Calculated properties

crystal & symmetry & case & method & remark & log₁₀ c$_{eq}$ (dissolved I atoms per host atom, T = 100 °C) & log₁₀ c$_{eq}$ (dissolved I atoms per host atom, T = 400 °C) & log₁₀ c$_{eq}$ (dissolved I atoms per host atom, T = 800 °C) \\
\hline
Ni & Fm-3m & I trapped at a vacancy, ferromagnetic, vacancies in equilibrium, under 1 bar each of HI and H2, if no compound forms & r2SCAN on rescaled RPBE geometries & not checked against measurements; this functional tends to overestimate metals' moments & -47.4 & -28.6 & -19.7 \\
W & Pm-3n & interstitial I, under 1 bar each of HI and H2, if no compound forms & PBEsol on rescaled r2SCAN geometries & not checked against measurements; the small cell strains the interstitial, raising its energy & -157.3 & -89.6 & -58.1 \\